First-principles data

Calculations on MgAg2GeS4 in I-4, tetragonal (on the lattice of MgAg2SnS4) with BEEF-vdW yield a calculated smallest direct gap of 1.204 eV.

With HSEsol, we obtain for Au2CdGeSeSTe2 in Cm, monoclinic a calculated smallest direct gap of 0.613 eV.

With DD-r2SCANH+SOC, we obtain for Bi2Te2O7 in C2/m, monoclinic a calculated smallest direct gap of 4.779 eV.

Calculations on AlAs (aluminium arsenide) in P42/mnm, tetragonal with DFT-PBEsol yield a calculated smallest direct gap of 1.534 eV. As measured, AlAs (cubic, F-43m) has a smallest direct gap of 2.95 eV.

Calculations on Rb2TaSI5 in I4mm with RS-DDH yield a calculated smallest direct gap of 2.576 eV.

Calculations on La2Zr2O5Te2 in I4/mmm, tetragonal (at 3 GPa) with hybrid DFT (HSE06) yield a calculated smallest direct gap of 1.593 eV.

Calculations on LaAuO2 in R-3m, rhombohedral (at 12 GPa) with hybrid DFT (HSE06) yield a calculated smallest direct gap of 3.647 eV.

Calculations on half-Heusler TiPtGe in F-43m (+2% uniaxial strain along [111], other dimensions held) with SCAN yield a calculated smallest direct gap of 1.904 eV.

Calculations on Ca5B3O9F in Cm, monoclinic (+1.5% uniaxial strain along [010], other dimensions held) with hybrid DFT (HSE06) yield a calculated smallest direct gap of 5.988 eV.

With HSEsol, we obtain for SnZr2S3Se3 in P3m1 a calculated smallest direct gap of 1.961 eV.

Calculations on KNbO3 in Amm2 (-1.2% biaxial strain in the (001) plane) with DFT (r2SCAN) yield a calculated smallest direct gap of 3.450 eV.

With B1WC, we obtain for Zr3Sn2S5Se5 in P3m1, trigonal a calculated smallest direct gap of 1.789 eV.

With hybrid DFT (HSE06), we obtain for KTlTeSe4 in Cm, monoclinic (+0.8% biaxial strain in the (001) plane) a calculated smallest direct gap of 1.559 eV.

Calculations on Al4CN2O in I-42m with DFT (LDA) yield a calculated smallest direct gap of 2.453 eV.

Calculations on RbBaHgBi in F-43m, cubic (on the lattice of KBaHgBi) with HSEsol yield a calculated smallest direct gap of 1.365 eV.

With HSEsol, we obtain for Ga2B2As3Sb in R3m (on the lattice of Ga2B2P3Sb) a calculated smallest direct gap of 0.957 eV.